Calculated properties

With optB86b-vdW, we obtain for Sc3AlAsS3 (space group Immm) (remark: doubtful: it includes the strain energy of another functional's geometry) a ΔH_mix relative to Sc4AsS3 (I4/mmm) and Al4AsS3 (I4/mmm) of 38.07 meV per atom.